We ran r2SCAN ΔSCF on r2SCAN+rVV10 geometries on a surface N atom (bonded to 2 Si, and to C of the adsorbate; 0.2 Å below the adsorbate-free surface's top heavy atom) beside reacted dicobalt hexacarbonyl tert-butylacetylene (split into C12H9Co2O6 (on N and Si) and H (on N)) on bare β-Si3N4(0001) (coverage 0.67 per nm²) (remark: its lab check passed, but had no case like this; the surface is metastable, as it has a lower form; other products may be lower) and found that its binding energy Eb of the nitrogen 1s level with respect to the vacuum level of the surface without adsorbates (calibrated to one measured line) is 404.03 eV, its N 1s CLS relative to the substrate component is 1.40 eV, its initial-state contribution to the N 1s core-level shift relative to the substrate peak is 1.56 eV and its final-state contribution to the N 1s core-level shift relative to the substrate peak is -0.16 eV.